optB88-vdW//r²SCAN+rVV10 run on pristine Ru(0001), reaction thiophene → C4H3S* + H* (by C-H scission), 1.01 nm² cell (remark: not checked against measurements) finished: reaction energy from the separated reactants to the adsorbed products = -2.11 eV
rev-vdW-DF2 run on loss of one H atom from adsorbed CH2CC to the Mo(321) surface, leaving CHCC* and H* (remark: not checked against measurements) finished: reaction energy with each species adsorbed separately = -0.56 eV
optB88-vdW//r²SCAN+rVV10 run on methylated amorphous SiO2 (a model of SiOCH), with 2.8 Si-CH3 and 1.4 OH per nm², reaction O-H* + SiH3(nBu) → O-SiH2(nBu)* + H2 (SiH3(nBu) = butylsilane), 1.45 nm² cell (remark: not checked against measurements; one patch of a glass that a learned potential made; the slab may have a lower form) finished: reaction energy from the separated reactants to the adsorbed products = -1.60 eV, reaction energy between isolated reactants and isolated products = -1.52 eV, gaseous product desorption energy = 0.08 eV